Calculated properties

* tetragonal K2MgSiTe4 (I-42m): r2SCAN meta-GGA volume per atom 33.3 Å³/atom
* Ta2VCdP2S2 (R-3m): r2SCAN meta-GGA volume per atom 17.9 Å³/atom
* tetragonal Ti5Re4Hg3 (P4/mmm): r2SCAN+rVV10 volume per atom 16.6 Å³/atom
* monoclinic Ca4Ta2O9 (P2_1/c): r2SCAN meta-GGA volume per atom 12.7 Å³/atom
* monoclinic PbCu16Mg8Si7Se24S8 (Cm): r2SCANh volume per atom 21.4 Å³/atom
* orthorhombic TaVB2 (Pbcm): r2SCAN meta-GGA volume per atom 10.2 Å³/atom
* hexagonal Hg3In2O6 (P6_3/mcm): r2SCAN meta-GGA volume per atom 17.4 Å³/atom
* triclinic Ba7Ca8Ni(O2)16 (P1): PBE0 volume per atom 14.8 Å³/atom
* trigonal LiCo2Ni2 (P-3m1): r2SCAN meta-GGA volume per atom 10.9 Å³/atom
* GaAlAs2O8 (P-31m): r2SCAN+rVV10 volume per atom 9.2 Å³/atom
* rhombohedral Lu27In7ZrN35 (R3): r2SCAN meta-GGA volume per atom 13.1 Å³/atom
* monoclinic HfV4O12 (P2_1): HSE06 hybrid DFT volume per atom 18.8 Å³/atom